Crystal	Symmetry	Case	Functional	Remark	Result
Sb<sub>2</sub>GaP<sub>2</sub>As	Cm, #8	two-dimensional (2D) nanosheet, 1 monolayer	PBE+D3(BJ)	-	mean distance to the nearest neighbour 2.476 Å; height between the outermost atoms 8.367 Å; lattice constant a 3.803 Å; lattice constant b 17.01 Å
Hg7SeSTe5	Cm	-	MACE-MPA-0+D3(BJ) (machine-learned potential)	-	bulk modulus 39 GPa
CdCoBr4	-	sheet	DFT-PBE	doubtful	lattice constant a 3.881 Å; lattice constant b 6.791 Å; mean distance to the nearest neighbour 2.635 Å
TiNbCoRu	Imma	-	MACE-MPA-0 (machine-learned potential)	-	volume 14.7 Å³ per atom